* FePdOTe (space group P4/nmm), under uniaxial strain of -1.5% in the [110] direction, other dimensions fixed: HSE (remark: doubtful: it relaxed to a cell whose proportions differ from the given one's by over 8%) calculated energy band gap 0.00 eV
* LuRbS$_{2}$ (space group P6$_{3}$/mmc): PET-OMat-S (machine-learned potential) lowest zone-center optical phonon frequency (negative if imaginary) 34.99 cm-1
* Al$_{3}$IrFe$_{2}$ (space group P4/mmm): rev-vdW-DF2 electronic density of states near the Fermi level (within about 0.4 eV) 0.769 states/eV per atom, spin polarisation in the vicinity of the Fermi level -45.17 %, maximum local spin moment 0.562 μB
* MgBi2HfO6 (space group R3): SCAN CBM effective mass 0.62 m0
* MgSiO3 (space group Pm-3m): GGA-PBEsol formation energy -2.49 eV atom⁻¹; vs experimental value: MgSiO3 (enstatite, Pbca): formation enthalpy -1545 kJ/mol, or -3.2019 eV/atom (298 K)
* Pt$_{5}$Mn (space group Cmmm): GGA-PBEsol electronic density of states near the Fermi level (within about 0.2 eV) 1.056 states/eV per atom, spin polarisation in the vicinity of the Fermi level 22.37 %, modulus of rigidity (Hill average) 91.61 GPa, Hill Young's modulus E$_{H}$ 245.6 GPa, maximum local spin moment 3.727 μB, VRH Poisson's ratio 0.341
* GaY$_{3}$Se$_{2}$ (space group Immm), +2% biaxial strain in (001), no Poisson relaxation: HSE calculated energy band gap 0.00 eV
* Au2Ni4In2BC (space group I4/mmm): HISS cell volume per atom 13.1 Å³/atom
* Ga$_{2}$Fr$_{2}$As$_{2}$O (space group C2/m): GGA-PBEsol (remark: doubtful) static dielectric constant 13.7
* InAuPtSr (space group R3m): AM05 formation energy -0.58 eV atom⁻¹
* InScN$_{2}$ (space group Pmm2): HISS calculated energy band gap 3.12 eV
* Ba2Cd4P2SbAs (space group I4mm): GGA-PBEsol cell volume per atom 30.0 Å³/atom
* ZnCu$_{4}$Sc (space group F$\bar{4}$3m): HSE electronic density of states near the Fermi level (within about 0.2 eV) 0.373 states/eV per atom, modulus of rigidity (Hill average) 49.02 GPa, Hill Young's modulus E$_{H}$ 128.1 GPa, C11 163.2 GPa, C12 84.25 GPa, C44 56.68 GPa
* NbZr$_{2}$Sb (space group Ama2): LAK (remark: doubtful: it includes the strain energy of another functional's geometry) formation energy -0.32 eV atom⁻¹
* YbCs$_{2}$Cl$_{4}$ (space group I4/mmm), P = 4.5 GPa: SevenNet-0 (machine-learned potential) (remark: without LO-TO splitting) highest phonon wavenumber at q = 0 (without LO–TO splitting) 289 cm-1
* PdSeO$_{3}$ (space group P2$_{1}$/m): rVV10 (remark: without LO-TO splitting) highest phonon wavenumber at q = 0 (without LO–TO splitting) 708 cm-1
* VMoTe$_{4}$ (space group P$\bar{6}$m2), -3% axial strain in the [1$\bar{1}$00] direction: rVV10 net magnetic moment μ 0.16 μB/atom
* Pb4Cd2Se5Te (space group P-3m1), -0.75% biaxial strain in the (0001) plane: GGA-PBEsol (remark: without LO-TO splitting) highest phonon wavenumber at q = 0 (without LO–TO splitting) 154 cm-1
* WMo4C5 (space group P-6m2): MACE-MPA-0 (machine-learned potential) formation energy -0.10 eV atom⁻¹
* InTlSeCl$_{6}$ (space group I$\bar{4}$), -1.6% axial strain in the [001] direction: GW (G0W0@r2SCAN) calculated minimum direct band gap 4.121 eV
* TiNbCN (space group P$\bar{6}$m2): AM05 electronic density of states near the Fermi level (within about 0.2 eV) 0.463 states/eV per atom
* Al$_{2}$CO (space group P$\bar{4}$m2), -1% (001) biaxial strain: r²SCAN elastic strain energy 1.793 meV atom⁻¹, average in-plane stress (tensile positive) -2.528 GPa
* Co3Ni (space group Pm-3m): PBEsol+DMFT highest long-lived on-site d-electron moment in the paramagnetic (PM) phase 0.945 μB, maximum equal-time d-shell moment 1.659 μB, quasiparticle mass enhancement 2.576
* CuPt-ordered AlGaAs$_{2}$: GGA-PBEsol cell volume per atom 22.8 Å³/atom
* InCu$_{4}$La (space group F$\bar{4}$3m), -1% (001) biaxial strain: r2SCAN+D3(BJ) elastic strain energy 1.505 meV atom⁻¹, average in-plane stress (tensile positive) -1.507 GPa
* Zn$_{4}$HgSSe$_{4}$ (space group R3m): r²SCAN cell volume per atom 23.3 Å³/atom
* SrGeTe$_{2}$ (space group R$\bar{3}$m): PET-MAD-S 1.6 (machine-learned potential) modulus of rigidity (Hill average) 26.03 GPa, Hill Young's modulus E$_{H}$ 64.86 GPa, C11 72.23 GPa, C12 19.67 GPa, C13 32.00 GPa, C33 72.66 GPa
* GaIn$_{3}$As$_{3}$Sb (space group R3m): r²SCAN (remark: without LO-TO splitting) highest phonon wavenumber at q = 0 (without LO–TO splitting) 248 cm-1
* V$_{2}$NbC$_{2}$ (space group R$\bar{3}$m): PET-MAD-S 1.6 (machine-learned potential) lowest zone-center optical phonon frequency (negative if imaginary) 137.9 cm-1
* Br1 I1 O1 Sr2 (space group Ima2), -1.5% equibiaxial strain in (100): HSE cell volume per atom 30.1 Å³/atom
* GaAl$_{3}$P$_{2}$Bi$_{2}$ (space group R3m), +1.5% biaxial strain in (0001), no Poisson relaxation: GGA-PBEsol elastic strain energy 4.751 meV atom⁻¹, average in-plane stress (tensile positive) 1.911 GPa
* CaPbSSe (space group R3m): GGA-PBEsol (remark: without LO-TO splitting) highest phonon wavenumber at q = 0 (without LO–TO splitting) 215 cm-1